Computed values

* UAl2Si in P4/mmm: r²SCAN average U Bader charge 0.74 e, average Al Bader charge 0.21 e, average Si Bader charge -1.17 e
* tetragonal SrCa2LaCu in P4/mmm, #123: r²SCAN average Sr Bader charge 0.72 e, average Ca Bader charge 1.13 e, average La Bader charge -0.28 e, average Cu Bader charge -2.71 e